adsorbate-free rutile-type SnO₂(110), ordered monolayer of the alcohol C18H38O (R-OH → RO* + H*, R = octadecyl, H* on a surface anion), packing density 3.11 molecules/nm², 2 per supercell | rev-vdW-DF2 (remark: sensitive to the slab's thickness) | number of gauche defects in the tails 0 per cell | mean number of adsorbate–substrate bonds 1 per molecule | bond length ⟨r(O_mol–Sn_surf)⟩ 2.06 angstrom
bare Pt(111), ordered monolayer of the phosphonic acid C11H25O4P (R-PO(OH)2 → RPO3H* + ½ H2, R = 11-hydroxyundecyl), 3.75 molecules per nm², 1 per cell | rev-vdW-DF2 | number of gauche defects in the tails 0 per cell | mean number of adsorbate–substrate bonds 2 per molecule | bond length ⟨r(O_mol–Pt_surf)⟩ 2.17 angstrom